Computed values

With mBEEF, we obtain for NiCuP2 [P-3m1] an electronic density of states near the Fermi level (within about 0.4 eV) of 0.292 states/eV per atom.

Calculations on Ru4Nb5Hf3 [I4/mmm, no. 139] (-2% uniaxial strain along [001]) with v2-sregTM yield an electronic density of states near the Fermi level (within about 0.4 eV) of 0.789 states/eV per atom.

With hybrid DFT (HSE06), we obtain for Nb4PdIn [P2/m] an electronic density of states near the Fermi level (within about 0.4 eV) of 0.479 states/eV per atom.

Calculations on BiZr4Ti4Sb3 [Amm2, no. 38] with HSEsol yield an electronic density of states near the Fermi level (within about 0.4 eV) of 0.619 states/eV per atom.

With DFT (PBEsol), we obtain for Sn4AuAgMg2Ba4 [Imm2, no. 44] (remark: doubtful: it relaxed to a cell whose proportions differ from the given one's by over 8%) an electronic density of states near the Fermi level (within about 0.4 eV) of 0.763 states/eV per atom, a G_VRH of 17.65 GPa, an isotropic Young's modulus in the Voigt–Reuss–Hill (VRH) scheme of 45.11 GPa, a VRH Poisson's ratio of 0.278, a polycrystalline longitudinal elastic wave velocity vl of 3.096 km/s and a shear sound speed (polycrystalline) of 1.716 km/s.

With SCAN+rVV10, we obtain for ordered Hf0.8Zr0.2S1.8Te0.2 [P3m1, no. 156] (-1.5% uniaxial strain along [11-20]) an electronic density of states near the Fermi level (within about 0.4 eV) of 0.172 states/eV per atom.

Calculations on Al4AuPt5Ca2 [Cmmm, no. 65] (-0.75% uniaxial strain along [001]) with WC (remark: doubtful) yield an electronic density of states near the Fermi level (within about 0.4 eV) of 0.302 states/eV per atom.

With DFT (PBEsol), we obtain for AlPtGe [F-43m, no. 216] (remark: doubtful) an electronic density of states near the Fermi level (within about 0.4 eV) of 0.376 states/eV per atom.

Calculations on ordered Fe2Sb0.5As0.5 [Imma, no. 74] with DFT (PBEsol) yield an electronic density of states near the Fermi level (within about 0.4 eV) of 0.971 states/eV per atom, a spin polarization near EF of -24.03 % and a largest single-site spin moment (m_max) of 2.535 μB.

With DFT (PBEsol), we obtain for Al9MoNb2 [Fmmm, no. 69] an electronic density of states near the Fermi level (within about 0.4 eV) of 0.336 states/eV per atom, a G_VRH of 98.43 GPa, an isotropic Young's modulus in the Voigt–Reuss–Hill (VRH) scheme of 238.5 GPa, a max. Γ phonon freq. (computed cell) of 393.8 cm-1, a VRH Poisson's ratio of 0.212 and a polycrystalline longitudinal elastic wave velocity vl of 7.547 km/s.

With DFT (LDA), we obtain for Ni4RhNb [F-43m, no. 216] an electronic density of states near the Fermi level (within about 0.4 eV) of 1.144 states/eV per atom.

Calculations on Pt2CoHf [P4/mmm, no. 123] with WC yield an electronic density of states near the Fermi level (within about 0.4 eV) of 0.610 states/eV per atom, a spin polarization near EF of -56.45 % and a largest single-site spin moment (m_max) of 0.876 μB.